## orthorhombic Sn3GeTe4 (Fmmm)
DFT-PBEsol results
energy relative to the P2/c order: 6.741 meV/atom

## Pd4Al3Ga3 (Pm), Pm order with 50% unlike pairs
PET-OMAD-S (machine-learned potential) results
energy relative to the P2/c order: 3.807 meV/atom

## orthorhombic GaAlNb2 (Fdd2)
DFT-r2SCAN results
remark: doubtful
energy relative to the P2/c order: -15.31 meV/atom

## triclinic Sn2AuCuCa (P-1)
DFT-HSE06 results
remark: doubtful: it includes the strain energy of another functional's geometry
energy relative to the P2/c order: -1.523 meV/atom

## ZnWO4 (P1)
DFT-HSE06 results
energy relative to the P2/c order: 106.0 meV/atom

## orthorhombic MoPtO4 (P21212)
MS-PBEl results
remark: doubtful: it includes the strain energy of another functional's geometry
energy relative to the P2/c order: 44.86 meV/atom

## orthorhombic HgIn4Te3 (Fmmm)
DFT-r2SCAN results
remark: doubtful
energy relative to the P2/c order: 54.63 meV/atom

## InTaO4 (P21212)
WC results
remark: doubtful: it includes the strain energy of another functional's geometry
energy relative to the P2/c order: 70.63 meV/atom

## orthorhombic TaGaO4 (Pnc2)
r2SCAN+rVV10 results
remark: doubtful: it includes the strain energy of another functional's geometry
energy relative to the P2/c order: 26.89 meV/atom